An N atom (in C4H12N, which has no bond to the surface; bonded to 2 H and 2 C; donating 2 H bonds to O) of reacted HNEt2 (turned into C4H12N (with H from the slab, with no bond to the surface)) on amorphous SiO₂ with a surface OH density of 4.1 nm⁻² (0.69 nm⁻² coverage) was studied in HSE06 ΔSCF on r2SCAN+rVV10 geometries (remark: its lab check passed, but had no case like this; one small patch, and a learned potential made the glass; the surface is metastable, as it has a lower form; other products may be lower), where its core-level N 1s binding energy (from the vacuum level of the adsorbate-free surface, calibrated to one measured line) equals 407.27 eV.

A surface N atom (bonded to H and Si, and to Ta of the adsorbate; donating an H bond to N; 0.1 Å above the adsorbate-free surface's top heavy atom) beside the adsorbed product of the step N-Ta(NMe2)4* + NH3 → N-Ta(NH2)(NMe2)3* + HNMe2 (earlier: Ta(NMe2)5 binds at N-H and loses NMe2 as HNMe2) on β-Si₃N₄ (0001) facet functionalized with NH₂ at 6.0/nm² and NH at 6.0/nm² (0.67 nm⁻² coverage) was studied in PBEsol ΔSCF on r2SCAN+rVV10 geometries (remark: its lab check passed, but had no case like this; the product may have lower forms), where its core-level N 1s binding energy (from the vacuum level of the adsorbate-free surface, calibrated to one measured line) equals 401.05 eV and its core-level N 1s binding-energy shift (relative to the substrate's own line) equals 0.50 eV.